DFT results

Y-Ag-Zn compound Y5AgZn4 in P4/mmm / r²SCAN / Y 4d PDOS per atom integrated over occupied states 2.4 / normalized first moment of the occupied Y 4d projected density of states about E_F -1.76 eV / Ag 4d PDOS per atom integrated over occupied states 9.7 / normalized first moment of the occupied Ag 4d projected density of states about E_F -5.28 eV / Zn 3d PDOS per atom integrated over occupied states 9.9 / normalized first moment of the occupied Zn 3d projected density of states about E_F -7.19 eV